[r2SCAN+rVV10] barium gold selenide BaAu2Se2 (I41/amd), (001)-oriented surface, top layer half a layer of Au, then Se: empty surface states below conduction bottom = 0.56 eV, tensile surface stress averaged over directions = 0.2 N/m